Computed values

Crystal; System; Theory; Result
gaseous GeCl3(NiPr2)⁺; doublet, cation of: trichloro(diisopropylamino)germane; ωB97X-D3(BJ); "distance from central Ge to ligand Cl 2.092 angstrom; d(Ge–N) 1.928 angstrom; minimum Cl-Ge-Cl angle 112 deg; largest Cl–Ge–Cl bond angle 114 deg; smallest Cl–Ge–N bond angle 102 deg; maximum bond angle θ(Cl-Ge-N) 114 deg"
product complex (PC) for the ligand exchange GeCl4(g) + Al(CH3)3(g) → GeCl3CH3(g) + Al(CH3)2Cl(g); singlet spin state; ωB97X-D3(BJ); "Ge–Cl distance (bond broken in the reaction) 3.61 angstrom; MBO(Ge–Cl) for the bond broken during the reaction 0.05; Al–C distance (bond broken in the reaction) 3.98 angstrom; MBO(Al–C) for the bond broken during the reaction 0.00; germanium–carbon distance for the bond that the reaction forms 1.91 angstrom; Mayer bond order of the Ge–C bond formed in the reaction 1.11"
gaseous GeCl2I⁻; singlet, anion of: dichloroiodogermyl radical; ωB97X-D3(BJ); "distance from central Ge to ligand Cl 2.279 angstrom; d(Ge–I) 2.665 angstrom; angle Cl-Ge-Cl 97 deg; Cl-Ge-I bond angle 97 deg"
gaseous GeClBr⁻; doublet, anion of: bromochlorogermylene; ωB97X-D3(BJ); "d(Ge–Cl) 2.306 angstrom; d(Ge–Br) 2.475 angstrom; Br-Ge-Cl bond angle 98 deg"
gaseous GeCl⁺; singlet, cation of: chlorogermylidyne radical; ωB97X-D3(BJ); d(Ge–Cl) 2.052 angstrom
gaseous GeCl2(NMe2)2⁺; doublet, cation of: dichlorobis(dimethylamino)germane; ωB97X-D3(BJ); "distance from central Ge to ligand Cl 2.100 angstrom; min. Ge-N distance (centre to ligand) 1.764 angstrom; longest Ge(center)–N(ligand) distance 1.969 angstrom; angle Cl-Ge-Cl 114 deg; smallest Cl–Ge–N bond angle 99 deg; maximum bond angle θ(Cl-Ge-N) 116 deg"
the second transition state in the aqueous cleavage of the Ge-Cl bond of Ge(OH)3-Cl by HF with H3O⁺; "3 further explicit waters, etchant at 1 mol/L, its parts already together, associative path; at this point: Ge-Cl breaks"; B3LYP-D4/C-PCM; "length of the Ge–Cl bond to the leaving group 3.203 angstrom; imaginary-mode frequency νi (magnitude) 83 cm⁻¹"
gaseous GeCl3(NCO); -; PBE0-D3(BJ); "Ge-Cl bond distance, center to ligand 2.118 angstrom; Ge-N bond distance, center to ligand 1.797 angstrom; intrinsic atomic orbital charge on the central Ge 1.16 e; central-atom Ge charge from Bader charge analysis 2.10 e"